Compound & Space group & Case & Method & Cohesive energy per atom [eV/atom] & experimental value \\
\hline
Bi$_{3}$O$_{4}$Cl & C2/c & - & DFT-r2SCAN & 3.79 & - \\
Cs$_{2}$In$_{2}$Te$_{6}$O$_{16}$ & P$\bar{1}$ & - & r²SCAN+rVV10 & 4.04 & - \\
rock-salt lanthanum phosphide & - & - & DFT-r2SCAN & 5.49 & cohesive energy 1050 kJ/mol (heats of formation) \\
hexagonal dinickel phosphide & - & - & DFT-r2SCAN & 4.71 & - \\
LiH & Fm-3m & on the r2SCAN structure & AFQMC & 2.48 & cohesive energy 112.1 kcal/mol, or 2.431 eV per atom (atomization energy per formula unit) \\
Re4Si7 & Cm & - & r²SCAN+rVV10 & 6.40 & - \\
intermetallic LaIn$_{3}$ & Pm$\bar{3}$m & - & DFT-r2SCAN & 3.37 & - \\
trigonal strontium digermanide & - & - & DFT-r2SCAN & 3.76 & - \\
Cd$_{4}$As$_{2}$I$_{3}$ & Pa$\bar{3}$ & - & r²SCAN+rVV10 & 2.20 & - \\
B19 PdTi & - & - & DFT-r2SCAN & 4.94 & - \\
zirconium nickel tin half-Heusler & - & - & DFT-r2SCAN & 5.29 & - \\
post-perovskite calcium iridate & - & - & DFT-r2SCAN & 5.43 & - \\
Ba$_{2}$B$_{10}$O$_{17}$ & P$\bar{1}$ & - & DFT-r2SCAN & 6.67 & - \\
rock-salt potassium hydride & - & at the r²SCAN equilibrium geometry & diffusion Monte Carlo & 1.91 & cohesive energy 1.89 eV per atom \\
hcp gadolinium & P6$_{3}$/mmc & - & r²SCAN+rVV10 & 4.29 & cohesive energy 400 kJ/mol \\
antimony(V) oxide & C2/c & at the r²SCAN equilibrium geometry & RPA & 3.96 & cohesive energy 4.2 eV per atom \\
hexavanadium tridecaoxide & C2/m & - & DFT-r2SCAN & 6.01 & - \\
Li$_{2}$Pd$_{3}$B (lithium palladium boride) & P4$_{3}$32 & - & DFT-r2SCAN & 4.06 & - \\
A15 vanadium-gallium & - & - & r²SCAN+rVV10 & 4.71 & - \\
rubidium calcium fluoride & Pm$\bar{3}$m & - & DFT-r2SCAN & 4.81 & - \\
strontium azide & Fddd & - & r²SCAN+rVV10 & 4.68 & - \\
spinel cadmium chromite & - & - & DFT-r2SCAN & 4.90 & - \\
intermetallic RhSn$_{2}$ & I4/mcm & - & r²SCAN+rVV10 & 4.65 & - \\
cesium chromate & Pnma & - & r²SCAN+rVV10 & 4.60 & - \\